{"formula": "AlN", "sg": "P6₃mc, #186", "case": "cleavage along a (10-10) plane doped with Sb at N sites, wurtzite-type, 1 Sb per 4 planar primitive cells (1.62 at./nm²), electrically neutral cell, fracture through the 1.79 Å gap between atomic planes, Al and N in the outermost layer of each face", "xc": "PBEsol on rescaled r2SCAN geometries", "remark": "not checked against measurements", "rigid ΔW_sep per Sb atom (doped minus pure crystal) [eV]": -3.35, "σ_max of the rigid traction–separation curve (estimated at the r²SCAN peak position) [GPa]": 37.3, "relative change in peak traction compared with the pure crystal, estimated at the r2SCAN peak opening [%]": -11.4}